Simulation summary

When Br2 adsorbed on bare Ru(0001) (coverage 0.99 per nm², reacted: split into 2 × Br (on Ru), 1 Br-Br bond opened) is calculated with r2SCAN+rVV10, the total Bader charge on the initial adsorbate atoms is -0.74 e and the ΔΦ_ads is -0.29 eV.

When an In atom (bonded to 5 O at 2.06 to 2.23 Å) in amorphous In-Zn oxide (In:Zn = 1:2) (defect-free, quenched sample 2) is calculated with HSE06 on r2SCAN geometries (remark: such values missed their lab check, which had only other elements; a learned potential made the glass), the ¹¹⁵In C_Q is -119 MHz.

When orthorhombic Cu2GeSe3 (r2SCAN structure, axes a < c < b) is calculated with LAK + Boltzmann transport with a constant mean free path (remark: the same calculation in r2SCAN missed its lab check; its Fermi surface is small, so slight doping could change this greatly; it has a gap, or nearly one, in some functional, so may be no metal; a component's sign depends on the scattering that is assumed; so anisotropic that a polycrystal's value can lie far from the mean), the ordinary low-field Hall coefficient R_H for B ∥ a at 295 K (negative for electrons) is -173 ×10⁻¹⁰ m³/C, the 295 K ordinary Hall coeff. (low field, B along b, − for electrons, + for holes) is 104 ×10⁻¹⁰ m³/C, the ordinary part of the weak-field Hall coefficient at 295 K for H//c (R_H < 0 if electron-like) is -147 ×10⁻¹⁰ m³/C and the direction-averaged ordinary low-field Hall coefficient R_H at 295 K (negative for electrons) is -71.8 ×10⁻¹⁰ m³/C.

When the reaction S-S + HF → S-F + H-S of one molecule with one S-S bond in amorphous GeS2 network (at one 2.05 Å bond picked for a low transition state and as typical, with the attacked S bonded to 1 S and 1 Ge, and the leaving S to 1 S and 1 Ge at an angle of 100° to the bond, with the molecule beside it, before it reacts) is calculated with r2SCAN+rVV10 (remark: a learned potential made the glass), the net Bader charge of the sulfur atom under attack is -0.31 e, the Bader effective charge of the departing S atom is -0.32 e, the q_Bader(F of the molecule) is -0.79 e and the net Bader charge on the transferring H is 0.73 e.

We ran r2SCAN molecular dynamics on the recoil ejection of Cl from the surface of tungsten (110) (clean starting surface, added chlorine coverage 1.2 nm⁻²) (kick along the outward normal to the Cl atom, which has 3 Cl-W bonds to the surface and is outermost, 0.85 nm² cell at 0 K, one trajectory after a recoil of 4.43 eV) and found that its ΔPE at 10.55 fs is 0.63 eV, its ΔPE at 23.26 fs is 1.69 eV, its ΔPE at 38.57 fs is 2.58 eV, its ΔPE at 54.12 fs is 3.12 eV, its ΔPE at 77.09 fs is 3.54 eV and its ΔPE at 103.72 fs is 3.73 eV.

We ran PBEsol at r2SCAN's lattice on an Al–Cu defect pair (Al(Si)–Cu(i)) in α-quartz SiO2 (charge 0, C1 symmetry) and found that its ⟨d(Al–O)⟩ over 2 O neighbors of the defect Al is 1.711 angstrom.

When an O atom (bonded to 1 Ga and 2 Zn; 3.91 Å from the defect) at an O vacancy (charge 0; the missing O was bonded to 1 Ga and 2 Zn; nearest metals Ga at 1.6 Å, Zn at 1.6 Å, Zn at 1.7 Å, Zn at 3.2 Å and Ga at 3.3 Å) in amorphous gallium-zinc oxide (1:5 Ga:Zn) is calculated with LAK on r2SCAN geometries (remark: such values missed their lab check; a learned potential made the glass), the ¹⁷O C_Q is 3.57 MHz.

We ran DD-r2SCAN on S substituting for O (SO) in m-HfO2 (on the O site with 3 Hf neighbours at a mean 2.08 Å, net spin 1 μB at charge +3 and 0 μB at charge +2) (remark: it has rearranged away from the named sites; one charge is never the lowest (negative U)) and found that its (3+/2+) triple donor level above the valence band is 1.30 eV and its (3+/2+) triple donor level below the conduction band is 5.28 eV.

We ran ωB97M-V//r2SCAN+rVV10 on the reaction N-H* + Ru(EtCp)2 → N-Ru(EtCp)* + EtCpH (Ru(EtCp)2 = bis(ethylcyclopentadienyl)ruthenium) at a full inhibitor layer of 2,2,6,6-tetramethyl-3,5-heptanedione (enol) (bound by Hthd + NH2* → C11H19O2* + NH3; 1.7 per nm²), less one molecule per cell, on amorphous Si3N4, surface groups: 4.3 NH2/nm² + 4.3 NH/nm² (1.16 nm² cell) (remark: not checked against measurements; its edge-sharing tetrahedra may be unusually reactive; one patch of a glass that a learned potential made; the reference layer relaxed to a lower form; the slab has a lower form) and found that its saddle-point energy relative to the isolated reactants is 1.81 eV, its change in transition-state energy on inhibition, inhibited minus uninhibited, most favourable site on each surface is -0.17 eV, its reaction energy to the adsorbed products, relative to the separated reactants is 0.91 eV and its overall reaction energy, separated reactants to separated products is 2.65 eV.

When a Co atom (bonded to 3 C and N, and to 2 Al and Ru of the surface) of intact adsorbed Co(CO)3(NO) on bare RuAl(110) (coverage 1.00 per nm²) is calculated with r2SCAN on r2SCAN+rVV10 geometries (remark: at best metastable, as a reacted form is lower), the Bader charge on Co in the ground state is 0.29 e, the Bader charge on Co in the core-hole state, including the charge of the hole is 0.23 e and the extra electrons in the adsorbate's Bader volumes with the core hole relative to the ground state (overestimate of charge transfer) is 0.89.

When Sb substituting for As (SbAs) in cubic AlAs (neutral, 1e20 defects/cm³) is calculated with HSE06 (partly with r2SCAN force constants) + T-matrix and Boltzmann transport (remark: the same calculation in r2SCAN missed its lab check), the average defect scattering rate of 0.5 THz phonons from the force-constant difference alone is 0.0010 ns⁻¹, the average defect scattering rate of 1 THz phonons from the force-constant difference alone is 0.019 ns⁻¹, the average defect scattering rate of 1.5 THz phonons from the force-constant difference alone is 0.15 ns⁻¹, the average defect scattering rate of 2 THz phonons from the force-constant difference alone is 0.88 ns⁻¹, the average defect scattering rate of 3 THz phonons from the force-constant difference alone is 15 ns⁻¹ and the average defect scattering rate of 4 THz phonons from the force-constant difference alone is 10 ns⁻¹.

When a free-standing 0.47 nm thick (110) film of Nb (Im-3m) (2 atomic layers, 300 K, current along [001]) is calculated with PBEsol on rescaled r2SCAN geometries (remark: not checked against measurements), the width-normalized ballistic conductance at ΔE_F = -0.2 eV is 12.5 G₀/nm, the width-normalized ballistic conductance at ΔE_F = -0.1 eV is 13.0 G₀/nm, the width-normalized ballistic conductance at ΔE_F = +0.1 eV is 11.7 G₀/nm and the width-normalized ballistic conductance at ΔE_F = +0.2 eV is 11.1 G₀/nm.